First-principles data

compound	symmetry	system	functional	remark	quadrupole coupling constant e²qQ/h of ⁷⁵As [MHz]	net spin within the atom's Voronoi cell [electrons]
zinc blende gallium monoarsenide	F$\bar{4}$3m, no. 216	O on the As site neighboring a vacancy on the Ga sublattice, charge 0, spin 1, about Cs symmetry, nucleus: As with 3 Ga at 2.44 to 2.46 Å, with the most spin, mean of 2 alike	PBEsol on HSE06 geometries	-	26.1	0.280
alpha-quartz silicon(IV) oxide	P3$_{2}$21, no. 154	Al on the Si site neighboring As on the Si site, charge -1, spin 1/2, about C1 symmetry, nucleus: As with 4 O at 1.69 to 1.85 Å, part of the defect and with the most spin	r²SCAN on HSE06 geometries	this charge is never the stable one	-115	0.398